First-principles data

Compound	Symmetry	Case	Functional	Carbon-13 contact hyperfine coupling [MHz]	b(¹³C) (where A∥ = a + 2b) [MHz]	Voronoi atomic spin population ρ [electrons]
4H-silicon carbide	-	platinum-on-silicon substitution (Pt_Si), 4H polytype, charge +1, spin 1/2, on the hexagonal site of Si, about Cs symmetry, nucleus: C with 4 Si at 1.87 to 1.89 Å, 4.77 Å from the atom with the most spin, mean of 2 alike	DD-PBE0 on HSE06 geometries	12.7	1.94	0.019
C	Fd-3m	B on C's site next to O on C's site, charge 0, spin 1/2, about Cs symmetry, nucleus: C with 4 C at 1.48 to 1.54 Å, 1.48 Å from the atom with the most spin, mean of 2 alike	PBEsol on HSE06 geometries	-20.6	1.25	0.005